With HSE03, we obtain for NbGaF6 (space group P312) (-0.8% equibiaxial strain in (0001)) a calculated smallest direct gap of 3.947 eV.